Q: What does r2SCAN meta-GGA give for aluminum on the germanium site (Al_Ge) in Sc10Ge3Te3 [P31m] (1 in 9)?
A: The D(E) averaged from about 0.4 eV below to about 0.4 eV above EF is 0.754 states/eV per atom.

Task: estimate the r2SCAN-L result for Al3IrHf2 [P63/mmc].
Answer: D(E) averaged from about 0.4 eV below to about 0.4 eV above EF 0.794 states/eV per atom

Task: estimate the HSE06 hybrid DFT result for Rh2CoSe2S2 [Imma].
Answer: D(E) averaged from about 0.4 eV below to about 0.4 eV above EF 0.472 states/eV per atom

Q: What does HSE06 hybrid DFT give for a neutral W-on-Ta antisite in TaW2Mo [Immm] (36-atom cell)?
A: The D(E) averaged from about 0.4 eV below to about 0.4 eV above EF is 0.331 states/eV per atom.

Q: What does optPBE-vdW give for calcium on the indium site (Ca_In) in InTi2N MAX phase (1 in 8)?
A: The D(E) averaged from about 0.4 eV below to about 0.4 eV above EF is 0.607 states/eV per atom.

Q: What does rVV10 give for neutral sulfur on the selenium site (S_Se) (site 5 of 5) in Sn2TaSSe5 [P3m1] (36-atom cell)?
A: The D(E) averaged from about 0.4 eV below to about 0.4 eV above EF is 0.296 states/eV per atom.

Task: estimate the r2SCAN+SOC result for a neutral Al-on-Nb antisite in NbAuAl2 [P4/mmm] (32-atom cell).
Answer: D(E) averaged from about 0.4 eV below to about 0.4 eV above EF 0.392 states/eV per atom

Task: estimate the mBEEF result for ZrV2Mn [Immm].
Answer: D(E) averaged from about 0.4 eV below to about 0.4 eV above EF 0.979 states/eV per atom

Task: estimate the r2SCAN meta-GGA result for a neutral N interstitial in Sc2Pd5Al [Pbam] (32-atom cell).
Answer: D(E) averaged from about 0.4 eV below to about 0.4 eV above EF 0.384 states/eV per atom

Task: estimate the r2SCAN+SOC result for BaAuZn2Ge [I4mm].
Answer: D(E) averaged from about 0.4 eV below to about 0.4 eV above EF 0.358 states/eV per atom

Q: What does HSE06 hybrid DFT give for Pb substituting for In in L12 Pt3In [Pm-3m] (25% Pb)?
A: The D(E) averaged from about 0.4 eV below to about 0.4 eV above EF is 0.516 states/eV per atom.

Task: estimate the HSE06 hybrid DFT result for VInSe2 [P-6m2].
Answer: D(E) averaged from about 0.4 eV below to about 0.4 eV above EF 0.448 states/eV per atom

Task: estimate the r2SCAN meta-GGA result for Ta3W5 [Im-3m].
Answer: D(E) averaged from about 0.4 eV below to about 0.4 eV above EF 0.539 states/eV per atom

Task: estimate the r2SCAN meta-GGA result for a neutral vacant palladium site (Va_Pd) (site 4 of 4) in Pd9Nb2Y [I4/mmm] (24-atom cell).
Answer: D(E) averaged from about 0.4 eV below to about 0.4 eV above EF 0.456 states/eV per atom

Q: What does HSEsol give for a neutral vacant niobium site (Va_Nb) (site 3 of 4) in Nb7TaN5 [Amm2] (26-atom cell)?
A: The D(E) averaged from about 0.4 eV below to about 0.4 eV above EF is 0.350 states/eV per atom.

Task: estimate the r2SCAN-L result for PtRh2Ir [P4/mmm].
Answer: D(E) averaged from about 0.4 eV below to about 0.4 eV above EF 1.250 states/eV per atom

Task: estimate the DFT (PBEsol) result for a neutral vacant tantalum site (Va_Ta) (17-fold site) in Ta5BGe3 [P63/mcm] (36-atom cell).
Answer: D(E) averaged from about 0.4 eV below to about 0.4 eV above EF 0.407 states/eV per atom

Task: estimate the DFT-LDA result for Pb2MnZr6 [P-62m].
Answer: D(E) averaged from about 0.4 eV below to about 0.4 eV above EF 1.003 states/eV per atom

Q: What does vdW-DF2 give for Al3Zn4La2Si [C222]?
A: The D(E) averaged from about 0.4 eV below to about 0.4 eV above EF is 0.297 states/eV per atom.

Task: estimate the DFT (PBEsol) result for Nb5As4 [I4/m].
Answer: D(E) averaged from about 0.4 eV below to about 0.4 eV above EF 0.416 states/eV per atom

Q: What does HISS give for P substituting for N (next to 4 Hf, 1 Mo and 1 Ti) in Hf2TiMoN2 [Amm2] (1 in 8) (remark: doubtful: the cell isn't fully relaxed)?
A: The D(E) averaged from about 0.4 eV below to about 0.4 eV above EF is 0.354 states/eV per atom.

Q: What does HSE06 hybrid DFT give for copper on the cobalt site (Cu_Co) in ZnCoIr [I4mm] (1 in 9) (remark: doubtful: the cells may be in different spin or electronic states, so their differences needn't come from the stated change)?
A: The D(E) averaged from about 0.4 eV below to about 0.4 eV above EF is 0.350 states/eV per atom, the spin polarization P close to the Fermi level is -33.20 %, the total magnetization of the cell is 22.63 μB and the highest spin moment of any atom is 2.123 μB.

Task: estimate the DFT (PBEsol) result for Ta2Nb2Mn [I4/mmm].
Answer: D(E) averaged from about 0.4 eV below to about 0.4 eV above EF 0.860 states/eV per atom

Task: estimate the r2SCAN+rVV10 result for scandium on the niobium site (Sc_Nb) in FeNb3Zr2 [R-3m] (8.33% Sc).
Answer: D(E) averaged from about 0.4 eV below to about 0.4 eV above EF 0.846 states/eV per atom